Relaxed structures from a DFT study of the reaction CoCl2* → CoCl* + Cl* on Al/Co-terminated CoAl(110) precovered with 5.5 C2H5 per nm²

They can include metastable forms and reference structures, such as a clean host or a free molecule. Learned potentials proposed many of the starting structures, and made any amorphous part.

A slab (Al32C10Co32H25), relaxed in rev-vdW-DF2 with the first 32 atoms held:
99
Lattice="9.8332 0 0 -3.2777 9.2708 0 0 0 22.5" pbc="T T F"
Al 0 0 6
Co 2.458 0 6
Al 4.917 0 6
Co 7.375 0 6
Co -0.819 2.318 6
Al 1.639 2.318 6
Co 4.097 2.318 6
Al 6.555 2.318 6
Al -1.639 4.635 6
Co 0.819 4.635 6
Al 3.278 4.635 6
Co 5.736 4.635 6
Co -2.458 6.953 6
Al 0 6.953 6
Co 2.458 6.953 6
Al 4.917 6.953 6
Co 0.819 1.159 8.007
Al 3.278 1.159 8.007
Co 5.736 1.159 8.007
Al 8.194 1.159 8.007
Al 0 3.477 8.007
Co 2.458 3.477 8.007
Al 4.917 3.477 8.007
Co 7.375 3.477 8.007
Co -0.819 5.794 8.007
Al 1.639 5.794 8.007
Co 4.097 5.794 8.007
Al 6.555 5.794 8.007
Al -1.639 8.112 8.007
Co 0.819 8.112 8.007
Al 3.278 8.112 8.007
Co 5.736 8.112 8.007
Al 4.901 0.008 10.022
Co 7.37 0.004 9.992
Al 1.63 2.324 10.026
Co 4.094 2.323 10.007
Co 8.989 2.34 10.009
Co 0.83 4.629 9.987
Co 5.746 4.645 10.02
Co -2.443 6.945 9.982
Al -0.006 6.943 9.974
Co 2.463 6.947 10
Al 4.924 6.959 9.995
Co -0.831 9.267 9.985
Al 6.533 9.268 10.029
Al 6.548 2.321 10.075
Al -1.623 4.638 10.063
Al 3.291 4.63 10.055
Co 0.773 1.186 11.937
Co 0.67 8.092 11.925
Al 1.711 5.73 12.004
Al 6.688 5.789 12.016
Co 4.121 5.93 12.008
Co -0.695 5.968 12.024
Co 5.626 8.011 12.018
Al 3.183 8.177 12.02
Al 3.236 1.142 12.052
Co 5.645 1.107 12.056
Al 8.186 1.125 12.069
Co 2.402 3.406 12.084
Al 4.881 3.502 12.054
Co 7.344 3.457 12.119
Al -0.038 3.55 12.082
Al -1.77 8.176 12.059
H 0.885 7.823 13.539
C 0.449 6.726 13.624
C 5.415 6.692 13.634
H 4.444 6.022 13.696
H 6.193 5.929 13.908
H 1.397 6.209 13.949
C 5.955 0.339 13.98
C 1.729 3.362 14.052
C 6.678 3.524 14.066
H 2.813 8.51 14.131
H 0.724 3.802 14.249
H 5.65 3.915 14.245
H 1.595 2.3 14.328
H 6.596 2.464 14.298
H 6.915 0.732 14.367
H 3.865 0.322 14.685
H 2.799 5.092 14.913
H -1.276 7.315 14.867
C 4.844 0.74 14.964
H 4.725 1.83 15.007
H 3.685 3.573 15.024
H 7.625 5.245 15.042
C -0.281 6.859 14.977
C 5.372 7.495 14.954
H 4.609 8.278 14.95
H -1.235 3.767 15.071
C 2.677 4.009 15.073
C 7.569 4.155 15.129
H 6.34 7.99 15.117
H -0.399 5.877 15.444
H 0.302 7.485 15.675
H 5.179 6.827 15.814
H 5.078 0.394 15.99
H 2.3 3.862 16.102
H 7.181 3.924 16.141
